DFT results

We ran r2SCAN+rVV10 on GdScH2Br4 (space group P-6m2) and found that its hole mass (in the ab plane) is 2.1 m_e and its hole mass (along c) is 5.8 m_e.
When MnWO4 (space group Cmcm) is calculated with r2SCAN+U, the hole mass (along c) is 10 m_e, the hole mass (along b) is 10 m_e and the hole mass (along a) is 20 m_e.
We ran r2SCAN+rVV10 on C10H11CrNO2 (space group No. 11) and found that its hole mass (normal to the ab plane) is 44 m_e.
We ran r2SCAN+rVV10 on C6H8Ag2N4O6S (space group No. 2) and found that its hole mass (at 2° from c) is 3.6 m_e and its hole mass (at 2° from b) is 16 m_e.